formula; space group; case; functional; density of states within about 0.2 eV of the Fermi energy [states/eV per atom]; strain energy [meV per atom]; mean in-plane stress (negative in compression) [GPa]
orthorhombic TiPt4Al; Cmmm; (001) in-plane biaxial strain of +2%; GGA-PBEsol; 0.429; 6.716; 3.525